First-principles data

crystal	symmetry	system	method	remark	highest-frequency Γ mode without LO–TO splitting [1/cm]
ZrCu2Ni2Ga	Imm2	under biaxial strain of -0.5% in the (001) plane	PET-OMat-S (machine-learned potential)	without LO-TO splitting	363
MgAs2O6	C2/m	-	r²SCAN	without LO-TO splitting	969